Calculated properties

Within ωB97M-V/C-PCM//B3LYP-D4, the aqueous cleavage of the Sn-O bond of Sn(OH)3-OZn(OH)(H2O)2 (a cluster model of an oxide of In, Ga, Zn or Sn, such as IGZO or ITO) by H3PO4 (3 additional explicit H₂O, etchant at 1 mol L⁻¹, path starting with binding of the new group at the metal center) (remark: this method missed its lab check; includes the metal's uptake of water; the metal may hold too few waters; forms with a further bridge, which can be much lower, were left out) is found to have a reactant-complex free energy at 25 °C, referenced to the free reactants of -111.3 kJ/mol, a Gibbs free energy of the first intermediate (bond intact, new non-water ligand on the metal) relative to the separated reactants at 25 °C of -144.4 kJ/mol, a ΔG of the second intermediate vs. separated reactants (bond intact, new ligand other than H2O on the metal, 25 °C) of -102.1 kJ/mol, a Gibbs free energy of TS3 (Sn-O bond cleavage) relative to the separated reactants at 25 °C of -96.0 kJ/mol and a Gibbs energy ΔG of the post-reactive complex relative to the reactants at infinite separation (25 °C) of -88.1 kJ/mol.